Simulation summary

compound, system, theory, remark, BE(Zn 2p3/2) relative to E_vac of the surface prior to adsorption (single-line experimental calibration) [eV]
"bare, unpassivated amorphous InGaZnO4", "surface Zn atom (bonded to 3 O, and to N of the adsorbate; 1.5 Å below the adsorbate-free surface's top heavy atom) beside intact adsorbed ZrCp(NMe2)3, surface concentration Γ = 0.86 nm⁻²", r2SCAN ΔSCF on r2SCAN+rVV10 geometries, "its lab check passed, but had no case like this; one small patch, and a learned potential made the glass; its calibration, in a metal, may not carry over; at best metastable, as a reacted form is lower", 1027.14